Calculations on a Br$_\text{O}$ center in cubic indium oxide (charge +2, spin 1/2, about C1 symmetry, nucleus: In with 6 O at 2.13 to 2.28 Å, 2.28 Å from the atom with the most spin) with r2SCAN on HSE06 geometries yield a ¹¹⁵In nuclear quadrupole coupling constant of 168 MHz and a spin density integrated over the atom's Voronoi cell of -0.005 electrons. Calculations on the N$_\text{O}$-Va$_\text{In}$ associate in monoclinic IGZO (InGaZnO$_4$) in P2/m (Ga and Zn ordered in rows, charge +1, spin 1/2, on the In site with 6 O at a mean 2.19 Å and the O site with 1 Ga and 3 In at a mean 2.15 Å, about C1 symmetry, nucleus: In with 6 O at 2.08 to 2.44 Å, 3.32 Å from the atom with the most spin) with DD-PBE0 on HSE06 geometries yield a ¹¹⁵In nuclear quadrupole coupling constant of 270 MHz and a spin density integrated over the atom's Voronoi cell of 0.009 electrons.